We ran GGA-PBEsol on CdZn3S2Te2 (Amm2) (Imm2 site ordering) and found that its formation energy per atom is -0.51 eV/atom.
We ran PBE+D3(BJ) on GaNbS2Se2 (P2/m) and found that its formation energy per atom is -0.64 eV/atom.
When Sc5Y2N7 (C2/m) is calculated with GGA-PBEsol, the formation energy per atom is -1.98 eV/atom.
We ran MACE-MPA-0 (machine-learned potential) on Mn2SeTe (R3m) (remark: not the ground state) and found that its formation energy per atom is -0.27 eV/atom.
We ran SevenNet-l3i5 (machine-learned potential) on LaYTa2O8 (C2) and found that its formation energy per atom is -3.24 eV/atom.
When SnZrGe2O8 (Pmm2) is calculated with GGA-PBE (remark: doubtful: it includes the strain energy of another functional's geometry), the formation energy per atom is -1.73 eV/atom.
When Mg3ZnO4 (R-3m) is calculated with GGA-PBE, the formation energy per atom is -2.44 eV/atom.
When MoNb (P4/mmm) is calculated with LDA, the formation energy per atom is 0.20 eV/atom.
When CuTaS3 (Amm2) is calculated with PW91 (remark: doubtful: it includes the strain energy of another functional's geometry), the formation energy per atom is -0.43 eV/atom.
We ran GGA-PBE on SrSnTi2O6 (Fm-3m) and found that its formation energy per atom is -2.64 eV/atom.
When Fe7Ru (P-6m2) is calculated with optB88-vdW, the formation energy per atom is 0.08 eV/atom.
When Hf2MoCN2 (P3m1) is calculated with LAK (remark: doubtful: it includes the strain energy of another functional's geometry), the formation energy per atom is -1.15 eV/atom.
When corundum-type Mg4Ta2O9 (P-3c1) is calculated with GGA-PBEsol (remark: doubtful: it includes the strain energy of another functional's geometry), the formation energy per atom is -2.92 eV/atom.
When ScSbSTe2 (Cm) is calculated with GGA-PBEsol, the formation energy per atom is -0.76 eV/atom.
We ran rev-vdW-DF2 on FeI2 (P-3m1) and found that its formation energy per atom is -0.36 eV/atom. Experiment gives it a formation enthalpy of -105 kJ/mol (298 K).
We ran GGA-PBEsol on PbSi3C4 (Amm2) (Imm2 site ordering) and found that its formation energy per atom is 0.33 eV/atom.